DFT results

With r²SCAN+rVV10, we obtain for a film of indium(101) on TaN-terminated tantalum nitride (0001) (ε-TaN type) a work of separation of 1.34 J/m², a work of adhesion (at most twice the metal's surface energy) of 1.03 J/m², a contact angle of 0 degrees and a spacing of 2.27 Å.
With r²SCAN+rVV10, we obtain for copper zinc germanium sulfide (110) grown on tin telluride (110) a work of separation of 0.53 J/m², a shortest distance across of 2.52 Å and an interface dipole of 0.30 eV.